Simulation summary

r2SCAN ΔSCF on r2SCAN+rVV10 geometries predicts that a P atom (bonded to 3 H, and to 2 Co of the surface) of intact adsorbed PH3 on clean Co(0001) (adsorbate coverage of 1.19 per nm²) (remark: not checked against measurements; at best metastable, as a reacted form is lower) has a shift in P 2p3/2 core ionisation energy (binding energy plus adsorbate-free surface work function) relative to phosphorus attached to 3 H in PH3 gas of -1.69 eV, an initial-state P 2p3/2 binding energy shift (vs. P bound to 3 H in gaseous PH3, work function of the adsorbate-free surface added) of 2.09 eV and a final-state (FS) term of the P 2p3/2 CLS (ref. P bound to 3 H in PH3 gas, adsorbate-free surface WF added) of -3.78 eV.
HSE06 ΔSCF on r2SCAN+rVV10 geometries predicts that a P atom (bonded to 3 O and C) of intact adsorbed BuPO3H2 on hydroxylated monoclinic ZrO2(-111) surface (4.5 bridging OH/nm²) (adsorbate coverage of 0.75 per nm²) (remark: not checked against measurements; at best metastable, as a reacted form is lower) has a core-level P 2p3/2 binding-energy shift (relative to P bonded to 3 O and C in gaseous BuPO3H2) of -1.02 eV.
HSE06 ΔSCF on r2SCAN+rVV10 geometries gives a P atom (bonded to 3 H, and to Ga of the surface) of intact adsorbed PH3 on clean (110)-oriented GaAs surface (adsorbate coverage of 0.74 per nm²) (remark: not checked against measurements) a P 2p3/2 chemical shift referenced to the phosphorus atom bonded to 3 H in the free PH3 molecule of -0.61 eV.